TiMo₂CrB₄ (Amm2, no. 38), (100) plane strained biaxially by +2%, remaining dimensions unchanged by PBEsol → magnetization M 0.1 μ_B/atom